Computed values

Compound  Space group  Case  Functional  Remark  Result  experiment
SmCuSn  P63mc  -  DFT (PBEsol)  -  magnetization M 1.8 Bohr magnetons per atom  -
Nb3Zn  Pmm2, orthorhombic  -  DFT (PBE)  doubtful: it includes the strain energy of another functional's geometry  E_form 0.1 eV/atom  -
SrPdCdCu  F-43m  -  SevenNet-0 (machine-learned potential)  without LO-TO splitting  maximum zone-center phonon frequency (no LO-TO splitting) 134 cm⁻¹  -
Hf4Ta3  Imm2, orthorhombic  at 3 GPa  PET-OMat-S (machine-learned potential)  -  volume per atom 20 Å3/atom  -
CdPbTe2  P3m1, trigonal  on the lattice of CdHgTe2  mBJ  -  effective mass of electrons 0.23 m0  -
Pt4Ni4Ge3Si5  Pm, monoclinic  -  DFT (PBEsol)  -  DOS near E_F (about ±0.4 eV) 0.286 states/eV per atom  -
GeSiO4  P63  at 6 GPa  WC  -  computed min. direct gap 4.502 eV  -
AgInSn  P3m1  -  DFT (PBE)  -  DOS near E_F (about ±0.2 eV) 0.439 states/eV per atom; Fermi-surface average of v_F 9.841 10⁵ m/s  -
NdFeGaAl3  Pmma  -  DFT (PBE)  -  unit-cell parameter a 7.681 angstrom; lattice parameter b 4.052 angstrom; cell parameter along the c axis 6.917 angstrom  -
W3Ta5  Cmm2  -  PET-OMat-S (machine-learned potential)  -  Voigt–Reuss–Hill shear modulus 59.97 GPa; modulus of elasticity (Hill average) 164.8 GPa; Voigt-Reuss-Hill Poisson ratio ν_VRH 0.374; polycrystalline P-wave velocity 4.140 km/s; v_t (polycrystal) 1.857 km/s; elastic-constant Debye temperature T_D 240.8 K  -
PtNi3  C2/m  no spin  AM05  -  volume per atom 12 Å3/atom  -
Be3CdO4  Pm, monoclinic  on the lattice of Be3ZnO4  DFT (PBEsol)  -  ⟨d_NN⟩ 1.647 angstrom; mean Cd-site bond distance (CN = 4) 2.040 angstrom  -
Cd2SeTe  P4/nmm, tetragonal  started as P4/nmm  r²SCAN+rVV10  -  volume per atom 25 Å3/atom  -
Pb2HfTiO6  Pmm2, orthorhombic  -  DFT (PBE)  -  maximum distance from O to its first-shell neighbors 2.102 angstrom  -
PtZnSi2  P-3m1, trigonal  -  PBEsol+SOC  -  density of states at the Fermi level 0.411 states/eV per atom; Fermi-surface average of v_F 7.456 10⁵ m/s  -
IrAl  P3m1  -2% biaxial strain in the (0001) plane  DFT (PBE)  -  unit-cell parameter a 2.805 angstrom; cell parameter along the c axis 16.69 angstrom; crystal density 12.80 g/cc; ⟨d_NN⟩ 2.565 angstrom; minimum first-shell coordination distance d_min of Ir 2.531 angstrom; maximum distance from Ir to its first-shell neighbors 2.862 angstrom  unstrained IrAl (Pm-3m): density 13.709 g/cm³ (X-ray)